compound  space group  system  functional  remark  result
bare cubic TaN(100), distorted  -  O atom (in Cl4MoO; bonded to Mo, and to Ta of the surface) of reacted MoOCl4 (split into Cl4Mo (on N and Ta) and O (on Ta)), coverage 0.65 per nm²  r²SCAN on r²SCAN+rVV10 geometries  the thin slab distorts; the surface is metastable, as it has a lower form; other products may be lower  Bader effective charge of oxygen in the ground state -1.01 e; net Bader charge of the core-ionized oxygen atom, core-hole charge included -0.68 e; number of electrons gained by the adsorbate on core-hole formation from Bader analysis, which overestimates the charge transfer 0.80
diamond cubic Si  Fd-3m  Pd_Si  hybrid DFT (HSE06)  -  highest stable defect charge state 1 e